{"compound": "wurtzite GaN with Be on 12.5% of the cation sites and Sn on 12.5% of the cation sites", "system": "stress-free, one quasi-random Ga36Be6Sn6N48 cell", "method": "r2SCAN+rVV10", "remark": "not checked against measurements", "electromechanical coupling kt² [%]": 2.1}
{"compound": "wurtzite AlN with 16.7% Zn and 16.7% Si on the cation sublattice", "system": "(0001) film at +1% biaxial strain, one quasi-random Al32Zn8Si8N48 cell", "method": "DFT (PBEsol)", "remark": "the same calculation in r2SCAN+rVV10 missed its lab check", "electromechanical coupling kt² [%]": 6.2}
{"compound": "wurtzite GaN with Sc on 33.3% of the cation sites", "system": "(0001) film at -1% biaxial strain, one quasi-random Ga32Sc16N48 cell", "method": "DFT (r2SCAN)", "remark": "not checked against measurements", "electromechanical coupling kt² [%]": 5.6}
{"compound": "wurtzite GaN with Sc on 50% of the cation sites, with the dopants filling whole columns along c", "system": "stress-free, Ga24Sc24N48 cell", "method": "DFT (r2SCAN)", "remark": "not checked against measurements", "electromechanical coupling kt² [%]": 17.3}
{"compound": "Ca-substituted wurtzite AlN, 6.25% on cation sites, with 2.08% of N sites vacant to compensate", "system": "stress-free, one quasi-random Al45Ca3N47 cell", "method": "hybrid DFT (HSE06)", "remark": "the same calculation in r2SCAN+rVV10 missed its lab check", "electromechanical coupling kt² [%]": 16.0}
{"compound": "wurtzite AlN with Mg on 4.17% of the cation sites and Ta on 2.08% of the cation sites", "system": "stress-free, one quasi-random Al45Mg2TaN48 cell", "method": "DFT (r2SCAN)", "remark": "the same calculation in r2SCAN+rVV10 missed its lab check", "electromechanical coupling kt² [%]": 7.5}
{"compound": "Be/O co-substituted wurtzite Al0.75Sc0.25N (2.08% of cation sites Be, 2.08% of anion sites O)", "system": "stress-free, one quasi-random Al35Sc12BeN47O cell", "method": "hybrid DFT (HSE06)", "remark": "the same calculation in r2SCAN+rVV10 missed its lab check", "electromechanical coupling kt² [%]": 17.1}
{"compound": "wurtzite GaN with 4.17% Sr and 4.17% Zr on the cation sublattice", "system": "stress-free, one quasi-random Ga44Sr2Zr2N48 cell", "method": "r2SCAN+rVV10", "remark": "not checked against measurements", "electromechanical coupling kt² [%]": 2.7}
{"compound": "wurtzite AlN with 33.3% Lu on the cation sublattice", "system": "(0001) film at -2% biaxial strain, one quasi-random Al32Lu16N48 cell", "method": "r2SCAN+rVV10", "remark": "this method missed its lab check", "electromechanical coupling kt² [%]": 8.7}
{"compound": "wurtzite AlN with Y on 16.7% of the cation sites, with the dopants filling adjacent basal planes in turn", "system": "stress-free, Al40Y8N48 cell", "method": "DFT-LDA", "remark": "the same calculation in r2SCAN+rVV10 missed its lab check", "electromechanical coupling kt² [%]": 7.2}
{"compound": "wurtzite GaN with 8.33% Mg and 8.33% Ti on the cation sublattice", "system": "(0001) film at 0% biaxial strain, one quasi-random Ga40Mg4Ti4N48 cell", "method": "DFT-LDA", "remark": "not checked against measurements", "electromechanical coupling kt² [%]": 2.9}
{"compound": "wurtzite Al0.75Sc0.25N with 4.17% In on the cation sublattice", "system": "stress-free, one quasi-random Al34Sc12In2N48 cell", "method": "r2SCAN+rVV10", "remark": "this method missed its lab check", "electromechanical coupling kt² [%]": 14.3}